First-principles data

[DFT-PBEsol] rhombohedral Ba1 O3 Zr1 (10-10) surface (No. 167), 5.1 Å film: E_vac − E_CBM = 1.37 eV
[DFT-r2SCAN] orthorhombic Ag1 Cs2 Cu1 O4 (010) surface (No. 38), 5.2 Å film: surface formation energy = 0.15 J/m2
[TM] trigonal N1 Ta1 W1 (11-20) surface (No. 156), 6.1 Å film: WF = 3.73 eV
[DFT-PBEsol] rhombohedral B1 Pt6 Sb1 Sr2 (No. 166), point defect P_B, 1 in 4: ΔE_sub = 0.37 eV
[vdW-DF2] trigonal N3 Ti2 Zr1 (No. 164): density of states within about 0.4 eV of the Fermi energy = 0.412 states/eV per atom
[r2SCAN+D3(BJ)] CsRb4Br5 (I4/mmm), (100) surface, 9.8 Å film: theoretical direct band gap = 4.465 eV
[DFT-r2SCAN] triclinic Fe1 N4 (No. 2): mean atomic volume = 7.5 A^3/atom
[HSEsol] Ti2Nb2CN3 (C2/m), (010) surface, 4.6 Å film: density of states within about 0.2 eV of the Fermi energy = 0.363 states/eV per atom
[r2SCAN+SOC] Mg2Ir5AlB2 (P4/mbm), neutral C interstitial, 40-atom cell: density of states within about 0.4 eV of the Fermi energy = 0.218 states/eV per atom
[PET-OMAD-S (machine-learned potential)] trigonal C1 Si9 Sn2 (No. 156), neutral point defect V_Si (site 1 of 9), 36-atom cell, from the pure elements (remark: doubtful: a label or description may not fit the structure that was computed): energy of formation = 0.93 eV
[r2SCAN+rVV10] tetragonal Co8 W1 (No. 139), point defect Zn_Co (next to 10 Co and 2 W), 1 in 24: density of states within about 0.4 eV of the Fermi energy = 0.977 states/eV per atom, spin polarization P close to the Fermi level = -38.66 %, total spin moment per cell = 34.45 μ_B, largest atomic spin magnetic moment = 1.780 μ_B
[DFT (LDA)] monoclinic K1 La1 O6 Ti2 (No. 12), point defect N_O (4-fold site), 1 in 18 (remark: doubtful: it includes the strain energy of another functional's geometry): ΔE_sub = 5.28 eV
[DFT-HSE06] orthorhombic CaFeO3, neutral point defect H_i, 40-atom cell, from the pure elements (remark: doubtful: it includes the strain energy of another functional's geometry): energy of formation = -1.13 eV
[optB88-vdW] cubic Pb6 Sr1 Y1 (No. 225) (remark: doubtful): mixing energy relative to YPb3 and SrPb3 in the Pm-3m structure = 2.443 meV atom⁻¹
[PBEsol+DMFT] double perovskite NaLa2RuO6 (remark: not the ground state): maximum long-time d-shell magnetic moment in the paramagnetic phase = 2.363 μ_B, maximum equal-time d-shell moment = 2.679 μ_B
[DFT-PBEsol] orthorhombic Nb1 Rh1 (110) surface (No. 51), 3.7 Å film: WF = 4.08 eV
[DFT-PBEsol] rhombohedral Al2 B2 O7 V1 (No. 155), point defect W_V, 1 in 4: total spin moment per cell = 11 μ_B, largest atomic spin magnetic moment = 2.324 μ_B
[DFT-HSE06] tetragonal As1 Cu2 Ni1 S4 (No. 121): density of states within about 0.2 eV of the Fermi energy = 0.392 states/eV per atom
[DFT-r2SCAN] trigonal Ge3 N4 (No. 159), point defect Ta_Ge (site 2 of 2), 1 in 12 (remark: doubtful): ΔE_sub = -0.08 eV
[MACE-MPA-0 (machine-learned potential)] trigonal Nb1 S8 Se2 Sn4 (No. 164), point defect Bi_Se, 1 in 6 (remark: doubtful: it includes the strain energy of another functional's geometry): ΔE_sub = 0.85 eV
[rev-vdW-DF2] orthorhombic C1 N2 Pb1 (No. 62), ultrathin sheet, 1 layer: cleavage energy = 0.36 J/m2
[DFT-PBEsol] Ta2CN (P-6m2), (11-20) surface, 4.5 Å film: WF = 4.21 eV
[DFT-HSE06] RbSb2Se4 (P-1), (110) surface, 10.6 Å film: theoretical direct band gap = 2.126 eV
[PET-OMAD-S (machine-learned potential)] hexagonal ordered BaZnSi0.5Sn0.5 (No. 187): frequency of the lowest Γ-point optical mode (negative values denote imaginary frequencies) = 61.53 cm-1